Calculated properties

PdCoSi [Pm] / DFT-PBEsol / theoretical band gap: 0.00 eV
CsW2S6 [Fd-3m] / LAK / DOS within ~0.4 eV of EF: 0.452 states/eV per atom
Ga4P2SbAs [Cm, monoclinic], (001) in-plane biaxial strain of -2.4% / GFN1-xTB (tight binding) / strain-induced change in total energy: 10.00 meV per atom / ⟨σ∥⟩ (tension positive): -2.831 GPa
CaLaScO4 [I4mm] / DFT-r2SCAN / mass density: 4.629 g/cm^3 / mean nearest-neighbour distance: 2.029 Å / cell parameter a: 4.196 Å / average distance from the Ca site to its 5 nearest neighbors: 2.163 Å
MoSi2-type Au2Al [I4/mmm] / PET-OMat-S (machine-learned potential) / frequency of the lowest Γ-point optical mode (negative values denote imaginary frequencies): 76.32 cm⁻¹
NbTaC [P3m1, trigonal] / optB88-vdW / DOS within ~0.2 eV of EF: 0.307 states/eV per atom / average vF: 3.380 10⁵ m/s
Tl4O3, nanosheet, biaxially strained in plane by -2% / HSE06@PBE / theoretical band gap: 1.42 eV
Al2Ga3P2As3 [R3m, rhombohedral] / DFT-PBE / conduction-band effective mass: 0.07 m_0